DFT results

Compound; System; Method; Remark; Result
AlMe2Cl adsorbed on TiN(111), with a full layer of F in the places of the next N; molecular adsorption, coverage 1.08 nm⁻²; r2SCAN+rVV10; an idealized termination; "shortest Al-F bond length between adsorbate and surface 2.12 Å; largest adsorption-induced change in Al-Cl bond length 0.028 Å"
AlCl3 on GaN(10-10) capped by one F per surface Ga and one H per surface N; molecular adsorption, coverage 1.01 nm⁻²; r2SCAN+rVV10; at best metastable, as a reacted form is lower in r2SCAN+rVV10; "shortest Al-F bond length between adsorbate and surface 1.82 Å; shortest hydrogen bond donated by surface N-H groups, H···Cl distance 2.57 Å; largest adsorption-induced change in Al-Cl bond length 0.062 Å"